DFT results

## TaMo3S7Se (space group P3m1), As substituting for S (site 3 of 7), 1 in 28
rVV10 results
density of states within about 0.4 eV of the Fermi energy: 0.208 states/eV per atom

## BaCa2Zn2Ga2 (space group R-3m), neutral Ga vacancy, 28-atom cell
DFT (PBEsol) results
remark: doubtful: the average over energy may be far from the value at the Fermi level itself, and can even change the other way
density of states within about 0.4 eV of the Fermi energy: 0.540 states/eV per atom

## trigonal Ru₄Rh₃Co₅ (space group P3m1), substitutional Pd impurity at the Ru site (site 1 of 4), doped with 25% palladium
hybrid DFT (HSE06) results
density of states within about 0.4 eV of the Fermi energy: 0.566 states/eV per atom
spin polarization ratio near the Fermi energy: -12.40 %
net spin magnetic moment per cell: 16.31 Bohr magnetons
largest atomic spin magnetic moment: 2.382 Bohr magnetons

## cubic V₆RuPd (space group Pm-3), neutral Ru vacancy defect, 32 atoms/cell
DFT-LDA results
density of states within about 0.4 eV of the Fermi energy: 1.181 states/eV per atom

## orthorhombic BaMgAg (space group Pnma), substitutional Pb impurity at the Mg site, 1/8 substitution
MS0 results
density of states within about 0.4 eV of the Fermi energy: 0.608 states/eV per atom

## monoclinic Ag₄TeSe₃S₂ (space group Cm)
DFT (r2SCAN) results
density of states within about 0.4 eV of the Fermi energy: 0.461 states/eV per atom

## orthorhombic Pd₅Au₂Ag (space group Pbam), neutral Pd vacancy defect (site 3 of 3), 32 atoms/cell
hybrid DFT (HSE06) results
density of states within about 0.4 eV of the Fermi energy: 0.611 states/eV per atom

## tetragonal FeCoN₂ (space group P-4m2)
TM results
density of states within about 0.4 eV of the Fermi energy: 0.618 states/eV per atom
mixing energy relative to CoN and FeN in the F-43m structure: -18.93 meV/atom

## hexagonal Ru₅Co₇ (space group P-6m2)
DFT (r2SCAN) results
density of states within about 0.4 eV of the Fermi energy: 0.983 states/eV per atom
spin polarization ratio near the Fermi energy: -27.52 %
largest atomic spin magnetic moment: 1.957 Bohr magnetons

## monoclinic Fe₅Co₆In (space group C2/m)
DFT (r2SCAN) results
density of states within about 0.4 eV of the Fermi energy: 0.268 states/eV per atom
spin polarization ratio near the Fermi energy: 6.46 %
largest atomic spin magnetic moment: 3.113 Bohr magnetons

## tetragonal Sc₂CoAl₈ (space group P4/mmm), neutral Al self-interstitial, 33 atoms/cell
hybrid DFT (HSE06) results
density of states within about 0.4 eV of the Fermi energy: 0.289 states/eV per atom

## NiAs-type AlP
WC results
density of states within about 0.4 eV of the Fermi energy: 0.187 states/eV per atom

## tetragonal MnPtCu₂ (space group P4/mmm)
BEEF-vdW results
density of states within about 0.4 eV of the Fermi energy: 0.419 states/eV per atom
spin polarization ratio near the Fermi energy: -39.47 %
largest atomic spin magnetic moment: 3.844 Bohr magnetons

## trigonal MgY₂Zn₃ (space group P-3m1)
HISS results
density of states within about 0.4 eV of the Fermi energy: 0.391 states/eV per atom

## monoclinic K₃Sb₂ (space group C2/c), substitutional Rb impurity at the K site (14-fold site), 1/18 substitution
MS0 results
density of states within about 0.4 eV of the Fermi energy: 0.699 states/eV per atom

## Zr3Cr2N5 (space group C2/m)
DFT-LDA results
density of states within about 0.4 eV of the Fermi energy: 0.394 states/eV per atom
spin polarization ratio near the Fermi energy: 3.54 %
largest atomic spin magnetic moment: 2.540 Bohr magnetons